According to MACE-MPA-0+D3(BJ) (machine-learned potential), an atomically thin sheet of SnSSe (P-3m1) (3 layers) has a cleavage energy of 0.42 J/m².
According to rev-vdW-DF2, a sheet of WMoO6 (Amm2) (1 layer) has a cleavage energy of 0.29 J/m².
At the PBE+D3(BJ) level, an atomically thin sheet of rhombohedral molybdenum disulfide (3 layers) shows a cleavage energy of 0.55 J/m².
At the PET-OMAD-S+D3(BJ) (machine-learned potential) level, an atomically thin sheet of Hf₂ZrS₃Se₃ (Cm) (2 layers) shows a cleavage energy of 0.73 J/m².
At the PBE+D3(BJ) level, an atomically thin sheet of ordered BiOCl₀.₇₅Br₀.₂₅ (Amm2) (1 layer) shows a cleavage energy of 0.38 J/m².
According to MACE-MPA-0+D3(BJ) (machine-learned potential), an atomically thin sheet of ordered HfS₀.₇₅Se₁.₂₅ (Cm) (2 layers) has a cleavage energy of 0.46 J/m².
According to PBE+D3(BJ), an atomically thin sheet of CuSnO₂ (P4mm) (2 layers) has a cleavage energy of 0.39 J/m².
At the rev-vdW-DF2 level, an atomically thin sheet of W₂MoS₃Se₃ (Cm) (2 layers) shows a cleavage energy of 0.38 J/m².